At the r²SCAN level, HoCuPb (space group P6_3mc) shows an electronic DOS in a window of about ±0.2 eV centered on the Fermi energy of 0.958 states/eV per atom, a spin polarization near the Fermi level of -86.58 % and a maximum site-projected spin moment of 3.864 Bohr magnetons.